DFT results

With HSEsol, we obtain for Sn₃GaIn₂Ag₂ in C222, orthorhombic (remark: doubtful: it relaxed to a cell whose proportions differ from the given one's by over 8%) a V/N of 22.6 A^3/atom. With TM, we obtain for MnGe₂ in P4/mmm, tetragonal (ferromagnetic order) a theoretical energy gap of 0.00 eV. Calculations on half-Heusler BiNiEr with DFT-HSE06 yield a maximum site-projected spin moment of 3.021 μ_B. Calculations on MnPdLaGe₂ in I4̄m2, tetragonal (120° spiral spin structure) with AM05 (remark: doubtful) yield an energy relative to the solution from a ferromagnetic initial guess of 19.21 meV per Mn atom. With TPSSh, we obtain for K3SbO4 in P-43n (-4.5% biaxial strain in the (001) plane) a theoretical energy gap of 4.10 eV. With DFT-HSE06, we obtain for LaYSbBi in R3m, rhombohedral a DOS near EF (about ±0.2 eV) of 0.097 states/eV per atom. With DFT-HSE06, we obtain for InMg₂SbO₆ in R3, rhombohedral a theoretical minimum vertical band gap of 4.209 eV. Calculations on In2Al5P3As4 in R3m (at 3 GPa) with DFT-PBEsol yield a V/N of 22.4 A^3/atom. With PBEsol+DMFT, we obtain for MoV₂CrN₄ in P3̄m1, trigonal ((0001)-plane biaxial strain: +2%, cell clamped out of plane) a largest paramagnetic-state d-shell local moment at long times of 0.885 μ_B, a largest equal-time local magnetic moment of any d shell of 2.071 μ_B and a m*/m_band of 1.672. Calculations on Zr₂Nb₂CN₃ in R3̄m, rhombohedral with PET-MAD-S 1.6 (machine-learned potential) yield a ΔEf of -1.38 eV atom⁻¹. Calculations on Sn₃Au₃CuIn₂ in P3m1, trigonal with PET-OMat-S (machine-learned potential) yield a V/N of 23.6 A^3/atom. Calculations on PtCd3 in I4/mmm with PET-OMat-S (machine-learned potential) yield a GH of 22.76 GPa, a Young's modulus E in the Hill approximation of 62.96 GPa, an elastic stiffness constant C11 of 105.6 GPa, an elastic stiffness constant C12 of 93.50 GPa, an elastic stiffness constant C13 of 71.29 GPa and an elastic stiffness constant C33 of 123.1 GPa. With DFT-HSE06, we obtain for SnIn₂Pd₄Ca in R3̄m, rhombohedral a V/N of 18.5 A^3/atom. Calculations on Pt₈SeS₇ in P1, triclinic (+0.8% uniaxial deformation along [010]) with DFT-PBEsol yield a V/N of 17.2 A^3/atom. As measured, In3Lu (Pm-3m) has a band gap of 0 eV (AuCu3 type, a metal, no gap). Calculations on In₃Lu in Pm3̄m, cubic with TASK yield a theoretical energy gap of 0.00 eV. With DFT-r2SCAN, we obtain for AgTa in Cmme, orthorhombic a transverse wave speed cT in a polycrystalline solid of 1.766 km s⁻¹ and a θD from elastic constants of 227.8 K. Calculations on LaTaO4 in Cmc21 with DFT-PBEsol (remark: doubtful) yield a hole effective mass mh* harmonically averaged over directions of 2.326 m₀. With BEEF-vdW, we obtain for Ca2Au2Cu3 in C2/m a DOS near EF (about ±0.2 eV) of 0.304 states/eV per atom. With DFT-r2SCAN, we obtain for TiLaNO₂ in Pmma, orthorhombic a theoretical minimum vertical band gap of 1.135 eV. Calculations on Au₂Ta in Immm, orthorhombic with EAM (force field) (remark: doubtful: it relaxed to a cell whose proportions differ from the given one's by over 8%; without LO-TO splitting) yield a top zone-centre optical mode of 101 1/cm. Calculations on Br in C2/m, monoclinic with DFT-r2SCAN (remark: doubtful) yield an electron band mass of 0.45 m₀. Experiment gives CdS (P63mc) a band gap of 2.42 eV (bulk). Calculations on rock-salt CdS in Fm-3m with GW (G0W0@PBE) yield a theoretical minimum vertical band gap of 2.426 eV. Calculations on Ga₂In₂Te₃S in Cmcm, orthorhombic with DFT (LDA) (remark: doubtful: it includes the strain energy of another functional's geometry) yield a ΔEf of -0.33 eV atom⁻¹. Calculations on Ni₃Ru₂CoSi₆ in P4mm, tetragonal with MACE-MPA-0 (machine-learned potential) (remark: without LO-TO splitting) yield a top zone-centre optical mode of 357 1/cm. Calculations on BaCoSn3 in I4mm with DFT-r2SCAN yield a DOS near EF (about ±0.2 eV) of 0.492 states/eV per atom. With DFT (LDA), we obtain for Pd₂IrGe₄ in P1̄, triclinic (-1% uniaxial deformation along [001]) a DOS near EF (about ±0.2 eV) of 0.330 states/eV per atom. Calculations on CrBaS₂ in P4/nmm, tetragonal with DFT-PBEsol yield a magnetization M of 0.98 μB per atom. With rev-vdW-DF2, we obtain for SnHfS₃Se in Pm, monoclinic a compression modulus of 33 GPa. Calculations on Nb₂Mg₄Se₉ in P6₃/m, hexagonal with TM yield a V/N of 23.4 A^3/atom. Calculations on Re₂Mo₂S₃Te₅ in P3m1, trigonal (at 1 gigapascals) with HSE03 yield a magnetization M of 0.08 μB per atom. Calculations on a 2D slab of As₂Se₃ (+2.4% in-plane biaxial strain) with DFT (LDA) yield a lowest optical-branch frequency at the BZ center (negative for an imaginary mode) of 50.63 1/cm. Calculations on Ga₂B₂N₃As in P3m1, trigonal with DFT-HSE06 yield a DOS near EF (about ±0.2 eV) of 0.183 states/eV per atom.